First-principles data

[revTPSS] Sb2Ga3As5 (Imm2) (remark: doubtful: it includes the strain energy of another functional's geometry): formation energy per atom = -0.1 eV/atom